First-principles data

As1 Se2 (space group #5) / r²SCAN+rVV10 / total magnetic moment per atom: 0.0 μB per atom
Ba3 O5 Ti1 (space group #140) / HSE06 hybrid DFT / total magnetic moment per atom: 0.0 μB per atom
Cu1 Li2 S4 Sb1 (space group #121) / r2SCAN meta-GGA / total magnetic moment per atom: 0.0 μB per atom
Ba1 Si2 (space group #191) / r²SCAN+rVV10 / total magnetic moment per atom: 0.0 μB per atom
B1 C2 N1 (space group #8) / r2SCAN meta-GGA / total magnetic moment per atom: 0.0 μB per atom
Ir1 Rh3 (space group #194) / r2SCAN meta-GGA / total magnetic moment per atom: 0.0 μB per atom
Co3Al2Si (space group P-3m1) / r2SCAN meta-GGA / total magnetic moment per atom: 0.2 μB per atom
Ni22Ge7Se4 (space group Amm2) / r²SCAN+rVV10 (remark: the magnetic order is undecided) / total magnetic moment per atom: 0.0 μB per atom
TiTa2N2 (space group R-3m) / r2SCAN meta-GGA / total magnetic moment per atom: 0.0 μB per atom
FePd3Cd (space group Cmmm) / r2SCAN meta-GGA (remark: the magnetic order is undecided) / total magnetic moment per atom: 0.8 μB per atom
Sc3IrO7 (space group C2221) / r²SCAN+rVV10 / total magnetic moment per atom: 0.0 μB per atom
Co3Rh3Al2 (space group P4/mmm) / r2SCAN meta-GGA (remark: the magnetic order is undecided) / total magnetic moment per atom: 0.8 μB per atom
In1 Nb8 O16 Sr3 (space group #11) / r2SCAN meta-GGA / total magnetic moment per atom: 0.0 μB per atom
O2 Ti1 (space group #92) / r2SCAN meta-GGA / total magnetic moment per atom: 0.0 μB per atom
Cu16SnSi7O24 (space group Pm) / B3LYP / total magnetic moment per atom: 0.0 μB per atom
ZrW2B3 (space group Cmcm) / r2SCAN meta-GGA / total magnetic moment per atom: 0.0 μB per atom
La22YThOTe46 (space group P1) / r2SCAN meta-GGA / total magnetic moment per atom: 0.0 μB per atom
La3 N8 Ta3 (space group #14) / r2SCAN meta-GGA / total magnetic moment per atom: 0.0 μB per atom
Cr3 Nb9 S16 (space group #12) / r2SCAN meta-GGA (remark: the magnetic order is undecided) / total magnetic moment per atom: 0.0 μB per atom
NaWO3 (space group C2/m) / r2SCAN meta-GGA / total magnetic moment per atom: 0.0 μB per atom
As3 Fe1 Pt3 Sb3 Te2 (space group #4) / r²SCAN+rVV10 / total magnetic moment per atom: 0.0 μB per atom
Cs1 Nb8 Si2 Te8 (space group #83) / r²SCAN+rVV10 / total magnetic moment per atom: 0.0 μB per atom
P1 Se2 Ti2 (space group #194) / r2SCAN meta-GGA / total magnetic moment per atom: 0.0 μB per atom
Cu1 Na1 P1 Rb1 (space group #59) / r2SCAN meta-GGA / total magnetic moment per atom: 0.0 μB per atom